DFT results

We ran RPBE//rev-vdW-DF2 on CHOH on Ru(0001) with 2.9 preadsorbed CH2CHCH2 per nm² (surface cell area 1.02 nm²) (remark: the same calculation in rev-vdW-DF2 missed its lab check on clean surfaces; an adsorbed state may be short-lived) and found that its formation energy w.r.t. CH4(g) + H2O(g) + H2(g) is 2.50 eV and its ΔΔE_ads vs. clean surface (positive = weaker binding) is 0.52 eV.

We ran HSE06+D3(BJ)//r²SCAN+rVV10 on a single Ir adatom on single-layer MoS2 with its in-plane lattice constant expanded by 3% in both directions (remark: the same calculation in r2SCAN+rVV10 missed its lab check on metal adatoms) and found that its adsorption energy referenced to the isolated gas-phase atom (negative if bound) is -3.327 eV.

When a Si atom (bonded to 3 O at 1.59 to 1.63 Å and 1 N at 1.72 Å; 3.0 Å from the defect's centre; 0.9 Å into the amorphous Si4O5N2 from the interface) at an N vacancy (charge 0; spin moment 1 μB; 3.0 Å into the amorphous Si4O5N2 from the interface) in a stack of Si4O5N2 film on the Si(001) substrate is calculated with HSE06 ΔSCF (remark: atoms' shifts narrowly missed their lab check; one small model of the interface; the mean of any spin-split line; atoms move off their sites; the frozen core made Si's shifts 12% too large in test molecules), the Si 2p chemical shift relative to the same atom in the absence of the defect is 0.42 eV.

We ran RPBE//r²SCAN+rVV10 on the reaction HF(g) → HF(surface, split or whole) on GaN(10-10) carrying 1.0 × 10¹⁴ HF cm⁻² on a termination of one NH2 per top Ga and one H per top N (0.99 nm² surface cell) (remark: not checked against measurements) and found that its mean reaction energy between zero coverage and this coverage is -1.06 eV.

When Si on Al's site next to Zn on Al's site in α-Al2O3 [R-3c] (charge +1, spin 1/2, about C1 symmetry, nucleus: O with 3 Al at 1.87 to 1.95 Å and 1 Zn at 1.92 Å, 3.91 Å from the atom with the most spin) is calculated with DD-PBE0 on HSE06 geometries, the Fermi contact hyperfine coupling a_iso of ¹⁷O is -26.9 MHz, the uniaxial hyperfine constant b of the oxygen-17 nucleus (A∥ = a + 2b) is -30.7 MHz, the oxygen-17 quadrupole coupling constant (QCC) is -4.56 MHz and the spin-up minus spin-down electron count in the atom's Voronoi cell is 0.177 electrons.

We ran DFT-HSE06 on C on Zr's site in ZrSiO4 [I41/amd] (with the pure elements as reservoirs) (remark: a hybrid suits this metal reservoir poorly; not checked against measurements) and found that its thermodynamically stable charge state at EF = E_VBM + Eg/2 is 0.00 e, its formation energy (charge +4, Fermi level at VBM) is 10.32 eV, its formation energy (charge +3, Fermi level at VBM) is 10.69 eV, its formation energy (charge +2, Fermi level at VBM) is 11.40 eV, its formation energy (charge -1, Fermi level at VBM) is 17.60 eV and its formation energy (charge -2, Fermi level at VBM) is 22.32 eV.

We ran DFT-r2SCAN on a neutral Si vacancy in NbSi2 [P6222] (rich limits set by the pure elements or spontaneous vacancies, ignoring other compounds) (remark: not checked against measurements) and found that its Nb-rich formation energy is 1.63 eV and its Si-rich formation energy is 2.43 eV.

When a bilayer of H-WSTe (S-W-Te from the bottom) in AbA CbC stacking (sites labeled bottom to top, uppercase for anions and lowercase for cations) is calculated with optB86b-vdW (remark: not checked against measurements), the potential step ΔV (upper minus lower vacuum) is 2544.1 mV, the interlayer shear mode of rigid layers is 9.9 cm-1 and the interlayer breathing frequency ωLB in the rigid-layer model is 23.5 cm-1.

When the transition structure for formation of GaH3 and SiH3CH3 via gas-phase ligand exchange of GaH2(CH3) with SiH4 (reaction path with spin multiplicity 1) is calculated with ωB97X-D3(BJ), the forming Si–C bond length is 2.27 Å and the Mayer bond order of the developing silicon–carbon bond is 0.55.

When the gas-phase protolysis NbCp(CO)4 + N2H4 → Nb(NH2NH)(CO)4 + CpH is calculated with ωB97M-V//ωB97X-D3(BJ), the Eckart tunneling correction factor for the highest transition state at 100 °C is 1, the Eckart tunneling correction factor for the highest transition state at 200 °C is 1, the Eckart tunneling correction factor for the highest transition state at 300 °C is 1 and the Eckart tunneling correction factor for the highest transition state at 400 °C is 1.

We ran harmonic transition-state theory on optB88-vdW//rev-vdW-DF2 on the reaction IrCp(CO)2* + O* → Ir(cyclo[CCHCHCHCH])(CO)2* + OH* on Ir(111) precovered with 5.0 O per nm² (1.61 nm² cell) (remark: the same calculation in rev-vdW-DF2 missed its lab check on clean surfaces' barriers; an adsorbate's ring lies on the surface, and has nearly left its metal; may be too fast, as any rise to the separated fragments isn't counted) and found that its log10 of the forward rate constant in site⁻¹ s⁻¹ at 200 °C and unit coverages is 3.5, its log10 of the forward rate constant in site⁻¹ s⁻¹ at 300 °C and unit coverages is 5.3 and its log10 of the forward rate constant in site⁻¹ s⁻¹ at 400 °C and unit coverages is 6.6.

We ran HSE06 ΔSCF on r²SCAN+rVV10 geometries on an O atom (bonded to C, and to Zr of the surface) of intact adsorbed butanal on ZrO2(-111) (monoclinic, hydroxylated, bridging OH at 4.5 nm⁻²) (surface coverage 0.75 nm⁻²) (remark: not checked against measurements; a bond of the surface opens) and found that its core-level O 1s binding-energy shift (relative to O bonded to C in gaseous butanal) is -2.85 eV.

When MoBr* → Mo* + Br* on Si-terminated Mo3Si(110) with 14.8 Si/nm² preadsorbed (surface cell area 1.35 nm²) is calculated with rev-vdW-DF2 (remark: this method missed its lab check on clean surfaces' barriers; the surface itself rearranges; the layer has a lower arrangement that the search missed; the layer rearranges into a higher form than its reference, and a lower one may exist; the top lies below the separated reactants or products), the Ea from the adsorbed reactant is 0.77 eV and the reverse activation energy relative to the separately adsorbed products is -0.06 eV.

We ran DFT-HSE06 on interstitial Ge (Ge_i) diffusion in rhombohedral perovskite LaAlO3 (path: the lowest for long-range travel along one line, charge +4) (remark: rough, as the host's stress is far from linear; a rival form or path lies close; not checked against measurements) and found that its lowest principal component of the activation elastic dipole tensor, transition state minus the orientation average of the ground state (positive if the crystal expands) is -4.6 eV, its middle eigenvalue of ΔP = P_saddle − ⟨P_ground state⟩, with ⟨ ⟩ the average over orientations (positive for lattice expansion) is -0.8 eV and its highest principal value of the activation elastic dipole tensor (saddle point minus orientation-averaged ground state, positive for expansion) is 22.5 eV.

We ran DFT-HSE06 on Mo at the Si position in beta-SiC (3C polytype, charge +1, spin 1/2, about D2d symmetry, nucleus: Si with 4 C at 1.88 to 1.89 Å, 5.34 Å from the atom with the most spin, mean of 8 alike) and found that its spin-up minus spin-down electron count in the atom's Voronoi cell is 0.000 electrons.

When an F atom (bonded to Si; one of 3 alike) of intact adsorbed SiF3 on pristine copper (111) substrate (surface coverage 1.14 nm⁻²) is calculated with r²SCAN+rVV10, the length of the F–Si bond is 1.60 Å and the vertical offset Δz from the highest non-H atom of the pre-adsorption surface is 2.8 Å.

We ran ωB97M-V//r²SCAN+rVV10 on the reaction Ga(CH3)3(g) + H* → Ga(CH3)2* + CH4(g) (exchange with a surface group; the two bonds swap partners) at a surface Ge atom on Ge(001)-(2×1)-H surface (2.56 nm² surface cell) (remark: not checked against measurements) and found that its ΔE‡ (from the adsorbed state) is 1.18 eV, its relative energy of the transition state (zero = separated reactants) is 0.69 eV, its barrier for the back reaction of the adsorbed products is 1.99 eV and its overall energy barrier including desorption (largest rise from any state to a later one) is 1.18 eV.

We ran r²SCAN+rVV10 on ClF3 on bare beta-Si3N4(0001) (coverage 0.67 per nm², reacted: split into Cl (on N) and 3 × F (on Si), 3 Cl-F bonds opened) (remark: the surface is metastable, as it has a lower form) and found that its shortest bond from adsorbate Cl to surface N is 1.74 Å and its shortest bond from adsorbate F to surface Si is 1.56 Å.

We ran harmonic transition-state theory on RPBE//rev-vdW-DF2 on the reaction SiH4* → SiH3* + H* on Si-terminated tetragonal WSi2(112) precovered with 18.5 W per nm² (1.24 nm² cell) (remark: the surface itself rearranges; the layer rearranges into a higher form than its reference, and a lower one may exist; the layer is metastable; only an estimate, as no saddle converged) and found that its log10 γ at 300 °C, γ = reaction probability per gas-surface collision is 0.0.

We ran DFT-r2SCAN on an O atom (bonded to 2 In and 2 Zn; 2.86 Å from the defect) at an O vacancy with one H 2.1 Å away (charge -1; as H on metal; the missing O was bonded to 2 In, 1 Ga and 1 Zn; the metals nearest to the vacant site are In at 1.3 Å, In at 2.1 Å, Ga at 2.3 Å, Zn at 2.7 Å and Ga at 3.4 Å) in a-InGaZnO4 obtained at a quenching rate of 3 K ps⁻¹ (remark: not checked against measurements; a learned potential made the glass; metals trap two of the electrons, and in HSE06 such forms are almost never as stable as charge +1; without the cell's charged background, about 0.2 eV higher per unit of positive charge; with the core hole its sign may differ) and found that its initial-state chemical shift of the O 1s binding energy from its mean in the defect-free film is -0.47 eV and its change in the atom's initial-state O 1s binding energy on introducing the defect is 0.01 eV.

When interstitial Cr (Cr_i) diffusion in Mo2N [I4_1/amd, no. 141] is calculated with DFT-r2SCAN, the Bader charge of Cr in the lowest-energy configuration is 0.36 e, the Cr magnetic moment in the lowest-energy configuration is 0 μ_B, the relaxation volume Ω_rel of the lowest-energy state is 15.4 Å3, the closest Cr-N contact in the lowest-energy structure is 2.06 Å and the closest Cr-Mo contact in the lowest-energy structure is 2.17 Å.

We ran transition-state theory on r²SCAN+rVV10 on the reaction NH3 → NH2* + H* (dissociative adsorption) on bare, siloxane-bridged (0001) surface of α-quartz SiO2 (1.44 nm² supercell) (remark: this method missed its lab check on barriers; another bond may react more easily; may be largely strain; the saddle may be that of another motion) and found that its log10 reaction rate (s⁻¹ per free site, from the gas, 1 Torr, 100 °C) is -26.3, its log10 reaction rate (s⁻¹ per free site, from the gas, 1 Torr, 200 °C) is -20.3, its log10 reaction rate (s⁻¹ per free site, from the gas, 1 Torr, 300 °C) is -16.4, its log10 reaction rate (s⁻¹ per free site, from the gas, 1 Torr, 400 °C) is -13.6 and its lg(k/s⁻¹) for passage over the barrier from the adsorbed state at 100 °C is -17.5.

When a rearranged form of fluorinated wurtzite ZnO(10-10), with F, after adsorbing 6.0 HF per nm² (1.34 nm² cell) is calculated with r²SCAN+rVV10 (remark: a rebuilt layer, which a real surface needn't reach; from a provisional projection), the ICOHP_avg of unbroken back bonds to F and O (pre-modification, surface Zn that bonds to 1 added F) is -1.93 eV and the average ICOHP of intact back bonds to F and O after modification, for surface Zn bonded to 1 added F is -1.72 eV.

When a Mg adatom on bare InAs(110) is calculated with r²SCAN+rVV10, the distance to the closest As atom at the transition state for the easiest surface hop is 2.66 Å, the adatom height at the transition state of the easiest hop, relative to the clean surface's outermost atom is 0.52 Å, the q_Bader at the saddle point of the easiest hop is 1.08 e and the Hirshfeld spin moment (absolute value) of the diffusing adatom at the top of the lowest hopping barrier is 0.06 μ_B.

We ran rev-vdW-DF2 on an ordered monolayer of the phosphonic acid C6H7O3P (R-PO(OH)2 → RPO3H* + ½ H2, R = phenyl) on pristine (111) facet of Pt (packing density 4.28 molecules/nm², 2 per supercell) (remark: this kind of calculation missed its lab check) and found that its SAM thickness (uncoated surface's top atom to molecules' top atom, H atoms excluded) is 7.1 Å.

We ran r²SCAN+rVV10 on a shorted capacitor of polar (Pca21) Hf0.5Zr0.5O2 (111) between Ir(111) electrodes (6 cation planes thick, ordered alloy, fcc Ir strained to fit the film, abrupt single-domain model, polarization counted from cubic fluorite, with 1/2 O removed and 1/2 F added for each outermost cation at its top interface, polarized away from the top interface, at the interface that the polarization points away from) (remark: not checked against measurements) and found that its maximum O–cation rumpling at the film's termination (positive for O outward) is 0.80 Å.

We ran LC-ωPBE-D3(BJ)/SMD//B3LYP-D4 on the aqueous cleavage of the Si-H bond of Si(OSiH3)2(SiH3)-H (a cluster model of silicon's native oxide) by HF2⁻ with NH4⁺ (3 further explicit waters, etchant at 1 mol/L, its parts already together, associative path) (remark: this method missed its lab check) and found that its effective activation Gibbs energy at 25 °C (maximum rise above the lowest preceding minimum, reactants included) is 66.4 kJ/mol and its log₁₀(k_TST/s⁻¹) per bond (25 °C, [preassociated etchant] = 1 M) is 1.2.

When P-substituted InAs (F-43m, 3.12% P occupancy on the As site, 5.6×10²⁰ cm⁻³) (without spin-orbit coupling, r2SCAN+rVV10 cell size and shape kept as before doping, periodically spaced neutral dopants) is calculated with TASK on r²SCAN geometries (remark: not checked against measurements), the host-band free-carrier density normalised to the dopant density is 0.00.

We ran r²SCAN+rVV10 on one Kr atom in Sc2O3 with an amorphous structure (at one cell's bottleneck, in a ring of 5 Sc and 5 O atoms, centred 0.7 Å from the nearest atom of the undisturbed glass, closest contact Kr to Sc 2.52 Å, at the transition state) (remark: a learned potential made the glass; bonds of the glass change; counted from a lower form of the glass; one of the path's saddles is unconfirmed, so the barrier may be too low; a lower path may be missing) and found that its net charge on the Kr atom by Bader partitioning is -0.01 e, its largest atomic displacement u_max (glass atoms only) is 2.22 Å and its E_strain (glass) is 3.87 eV.

When Zn diffusion along the Σ5 (210)[001] symmetric tilt grain boundary in bcc Mo is calculated with DFT-r2SCAN (remark: this method missed its lab check; may depend on the cell's width), the sum of migration energy along [001] and any defect formation energy is 2.59 eV, the sum of migration energy along [1-20] and any defect formation energy is 3.35 eV, the activation energy difference relative to bulk diffusion, along the easiest direction is -1.76 eV and the ΔQ + E_seg for the direction of lowest activation energy, with ΔQ = Qgb − Q_bulk is -2.39 eV.

We ran r²SCAN with a full core hole on an O atom (neighbours Ga at 1.85 Å (which has 4 O), Ga at 2.00 Å (6 O), Zn at 2.04 Å (4 O), Zn at 2.18 Å (3 O); 2.87 Å from the defect) at an O vacancy (charge 0; the missing O was bonded to 1 Ga and 2 Zn; nearest metals Zn at 1.4 Å, Ga at 1.7 Å, Zn at 1.9 Å, Ga at 3.1 Å and Ga at 3.4 Å) in amorphous Ga-Zn oxide (Ga:Zn = 1:1) (1 eV broadening, energy scale calibrated to ZnO's measured peak) (remark: such values missed their lab check; a learned potential made the glass) and found that its onset energy of the oxygen K-edge NEXAFS spectrum at the 0.25 Mb level is 532.59 eV, its centroid energy of the O K-edge absorption spectrum between 528 and 548 eV is 538.53 eV, its location of the 1st of 2 maxima in the O K-edge absorption cross-section is 534.9 eV and its energy of the 2nd of 2 maxima in the oxygen K-edge X-ray absorption spectrum is 540.3 eV.

When H at the S position in orthorhombic Sb2S3 (at the 4c position, 3 × Sb at ⟨d⟩ = 2.75 Å) is calculated with DFT-HSE06 (remark: this method missed its lab check), the ε(1+/1-) − Ev is 1.34 eV and the Ec − ε(1+/1-) is 0.49 eV.